At the r²SCAN level, a Ga vacancy near the interface between Al₂O₃ and In₀.₅Ga₀.₅As(110) (in In₀.₅Ga₀.₅As, 9.1 Å off interface 2, lower face (110) of In₀.₅Ga₀.₅As against Al₂O₃, bonded to 4 As) (remark: one site in one model; shallow levels aren't counted; the defect moves or rebonds away from this site) shows a q (E_VBM ≤ EF ≤ E_CBM, In₀.₅Ga₀.₅As) of 1 e.